First-principles data

## gaseous Fe(cod)⁺, quartet, cation of: (1,5-cyclooctadiene)iron
ωB97X-D3(BJ) results
Hirshfeld partial charge on iron: 0.48 e
Hirshfeld partial charge on the 1,5-cyclooctadiene: 0.52 e
Hirshfeld atomic spin population of iron: 2.98
Hirshfeld spin population on the 1,5-cyclooctadiene ligand: 0.02